r2SCAN+rVV10 with HSE06 band edges predicts that P6<sub>3</sub>mc ZnS(10-10) [4H polytype]/Pnma Sb<sub>2</sub>Se<sub>3</sub>(100) has a band offset VBM(ZnS) − VBM(Sb<sub>2</sub>Se<sub>3</sub>) of -0.59 eV and a band offset CBM(ZnS) − CBM(Sb<sub>2</sub>Se<sub>3</sub>) of 1.51 eV. r2SCAN+rVV10 gives a film of Pnnm NiSb<sub>2</sub>(010) on P-1 HfZrO<sub>4</sub>(001) [baddeleyite (001)] a shortest film–substrate distance of 2.14 angstrom and an interface dipole Δ of 0.26 eV. r2SCAN+rVV10 gives a film of P6<sub>3</sub>/mmc Hf<sub>3</sub>Al<sub>3</sub>C<sub>5</sub>(0001) on P6<sub>3</sub>/mmc SrIn<sub>2</sub>P<sub>2</sub>(0001) a shortest film–substrate distance of 2.55 angstrom and an interface dipole Δ of -1.66 eV. r2SCAN gives the WIr<sub>3</sub>–ZnO(10-10) interface an interfacial energy per unit area (γ<sub>int</sub>) of 2.11 J m-2.